First-principles data

r2SCAN+U+rVV10 gives Mn3Ge5Br16 (No. 8) a total magnetic moment per atom of 0.21 μ_B/atom.